Computed values

crystal & system & method & remark & result \\
\hline
reaction cyclo[CCHCH2CHCHCHCHCH]* → CHCHCHCHCHCH2CHC* on Al-terminated θ-CuAl2(001) & - & optB88-vdW//rev-vdW-DF2 & not checked against measurements & reaction energy for separately adsorbed reactants and products -0.45 eV \\
methylated amorphous SiO$_{2}$ as a model for SiOCH, with 2.8 Si–CH$_{3}$ nm⁻² and 1.4 OH nm⁻² & reaction O-H* + HfCp2Cl2 → O-Hf(C5H5)2Cl* + HCl (HfCp2Cl2 = dichlorobis(cyclopentadienyl)hafnium), slab cell with a surface area of 1.45 nm² & HSE06-D3(BJ)//r²SCAN+rVV10 & not checked against measurements; one patch of a glass that a learned potential made; the slab may have a lower form & ΔE$_{r}$ for forming the adsorbed products from the non-interacting reactants -0.68 eV; ΔE, separated reactants → separated products -0.24 eV; overall energy change from isolated reactants to isolated products (with annealing of the surface) -0.38 eV; energy cost of desorbing the volatile by-product 0.45 eV \\
surface dissociation step CH$_{2}$C* + * → CHC* + H* on Ni/Si-terminated NiSi(111) & - & rev-vdW-DF2 & not checked against measurements & reaction energy for separately adsorbed reactants and products 0.51 eV \\
reaction CHNH* → CH* + NH* on Mo/Si-terminated tetragonal MoSi2(110) & - & r²SCAN+rVV10//rev-vdW-DF2 & not checked against measurements & reaction energy for separately adsorbed reactants and products -1.25 eV \\
the reaction Al(CH3CH(CH2)CH3)F2* → Al(CH3CH(CH2)CH3)F* + F* on Al/Rh-terminated RhAl(110) & - & RPBE//rev-vdW-DF2 & this method puts whole depositions too far uphill & reaction energy for separately adsorbed reactants and products 0.54 eV \\
clean (110) facet of W & reaction [CH2O]* + Hf(NMe2)4 → NMe2* + [CH2O]Hf(NMe2)3* (Hf(NMe2)4 = tetrakis(dimethylamido)hafnium) at a full inhibitor layer of trimethoxy(propyl)silane (bound by Si(nPr)(OMe)3 → SiC5H13O2* + CH2O* + ½ H2; 2.0 per nm²), slab cell with a surface area of 1.48 nm² & optB88-vdW//r²SCAN+rVV10 & not checked against measurements & ΔE$_{r}$ for forming the adsorbed products from the non-interacting reactants 0.71 eV \\
decomposition step of surface-bound cyclic C(CH$_{2}$CH$_{3}$)(O)CCHCHCHCH to cyclic C(CH$_{2}$CH$_{3}$)(O)CCCHCHCH plus adsorbed H on Mo(321) & - & optB88-vdW//rev-vdW-DF2 & not checked against measurements & reaction energy for separately adsorbed reactants and products -0.69 eV \\
amorphous HfO$_{2}$ film surface with an areal OH density of 6.7/nm² & reaction [C4H9O3P]H* + Hf(NEtMe)4 → [C4H9O3P]Hf(NEtMe)3* + HNEtMe (Hf(NEtMe)4 = tetrakis(ethylmethylamido)hafnium) at a full inhibitor layer of butylphosphonic acid (bound by BuPO3H2 + OH* → PC4H10O3* + H2O; 3.3 per nm²), less one molecule per cell,, slab cell with a surface area of 1.19 nm² & r²SCAN+rVV10 & not checked against measurements; one patch of a glass that a learned potential made; other bonds change too; the separated products may be too high & ΔE, separated reactants → separated products -1.23 eV \\
amorphous Al$_{2}$O$_{3}$ film surface with an areal OH density of 7.2/nm² & reaction O-H* + GeCl4 → O-GeCl3* + HCl, slab cell with a surface area of 1.11 nm² & ωB97M-V//r²SCAN+rVV10 & not checked against measurements; one patch of a glass that a learned potential made; the slab has a lower form & ΔE$_{r}$ for forming the adsorbed products from the non-interacting reactants -0.78 eV; ΔE, separated reactants → separated products -0.38 eV; energy cost of desorbing the volatile by-product 0.40 eV \\
Ge(001)-(2×1) with all other surface sites capped by Cl & reaction Cl* + H* → HCl(g) (recombinative desorption) at the two atoms of one dimer (Ge-Cl and Ge-H), lateral cell area of 2.56 nm² & HSE06-D3(BJ)//r²SCAN+rVV10 with a ωB97M-V cluster correction & not checked against measurements & reaction energy to the separated products 1.99 eV; ΔE$_{r}$ to the adsorbed product state, prior to desorption 1.45 eV; energy needed to release the adsorbed product into the gas phase 0.53 eV \\
clean (001) surface of C54-TiSi$_{2}$ & reaction hexyne → C6H9* + H* (by C-H scission; hexyne = 3-hexyne), slab cell with a surface area of 1.57 nm² & RPBE//r²SCAN+rVV10 & not checked against measurements; the slab has a lower form & ΔE$_{r}$ for forming the adsorbed products from the non-interacting reactants -0.83 eV \\
bare TiN(100) surface & reaction Ru(PhEt)(Et-chd) → Ru(PhEt)* + Et-chd* (Ru(PhEt)(Et-chd) = (1-ethyl-1,4-cyclohexadiene)(ethylbenzene)ruthenium) at a full inhibitor layer of acetic acid (bound by AcOH → C2H3O2* + ½ H2; 5.6 per nm²), less one molecule per cell,, slab cell with a surface area of 1.78 nm² & optB88-vdW//r²SCAN+rVV10 & not checked against measurements & ΔE$_{r}$ for forming the adsorbed products from the non-interacting reactants -1.21 eV \\
CH$_{3}$CH$_{2}$OH* → CH$_{3}$CH$_{2}$O* + H* on Rh(111) already carrying 6.0 × 10¹⁴ Cl adatoms/cm² & lateral cell area: 1.01 nm² & optB88-vdW//rev-vdW-DF2 & not checked against measurements & reaction energy for separately adsorbed reactants and products 0.44 eV \\
bare Ru(0001) & reaction SiMe3Cl → SiC2H6* + CH3* + Cl* (SiMe3Cl = chlorotrimethylsilane), 1.01 nm² cell & rev-vdW-DF2//r²SCAN+rVV10 & not checked against measurements; other bonds change too & ΔE$_{r}$ for forming the adsorbed products from the non-interacting reactants, with the surface annealed -2.13 eV \\
the reaction Mo(NH2)Br* → MoBr* + NH2* on Mo/N-terminated β-Mo2N(001) & - & r²SCAN+rVV10//rev-vdW-DF2 & this method puts whole depositions too far uphill; the program warned about an electronic state & reaction energy for separately adsorbed reactants and products 0.76 eV \\
reaction AlH(acac)* → AlH* + acac* on Al-terminated RuAl(100) & acac: acetylacetonate & rev-vdW-DF2 & this method puts whole depositions too far uphill & reaction energy for separately adsorbed reactants and products 1.30 eV \\